DFT results

- Nb1 Rb1 Se2 (No. 194): DD-r2SCANH with spin-orbit coupling smallest vertical gap relative to the band gap Eg, both from DD-r2SCANH 0.15 eV
- ordered AgCuMg₀.₅Cd₀.₅SiTe₄ (No. 1): DD-r2SCANH with spin-orbit coupling smallest vertical gap relative to the band gap Eg, both from DD-r2SCANH 0.03 eV
- Zn₂As₂O₇ (zinc pyroarsenate) (No. 14): DD-r2SCANH with spin-orbit coupling smallest vertical gap relative to the band gap Eg, both from DD-r2SCANH 0.28 eV
- ScGa3N4 (Cm): DD-r2SCANH with spin-orbit coupling smallest vertical gap relative to the band gap Eg, both from DD-r2SCANH 0.05 eV